First-principles data

Within DFT-HSE06, the point defect Ca_In in cubic In₂O₃ (charge 0, spin 1/2, on the In site with 6 O at a mean 2.18 Å, about C1 symmetry, nucleus: Ca with 6 O at 2.27 to 2.42 Å, part of the defect, 2.42 Å from the atom with the most spin) (remark: a lower, rearranged state exists; the isotropic part lacks core polarization) is found to have a principal ⁴³Ca hyperfine value (smallest in size) of 1.29 MHz, a principal ⁴³Ca hyperfine value (middle in size) of 2.04 MHz and a principal ⁴³Ca hyperfine value (largest in size) of 2.16 MHz.